Computed values

Task: estimate the r²SCAN result for H substituting for O (site 2 of 5) in Li4MoO5 in P-1 (1 in 20).
Answer: a-axis lattice constant 5.033 Å, lattice constant b 5.122 Å, c-axis lattice parameter 7.686 Å, ⟨d⟩ from the doped site to its 6 NNs 2.157 Å and volumetric strain based on volume per atom 0.472 %

Task: estimate the DFT-LDA result for AcHO₂ in P2₁/m (remark: doubtful: it includes the strain energy of another functional's geometry).
Answer: formation enthalpy -2.86 eV/atom

Q: What does HSE give for CaPtH₄(001) surface in Immm (10.2 Å film)?
A: The ionization potential is 6.82 eV.

Task: estimate the r²SCAN result for the (110) surface of BaB6 in Pm-3m (12.0 Å film).
Answer: surface energy per unit area 2.76 J/m^2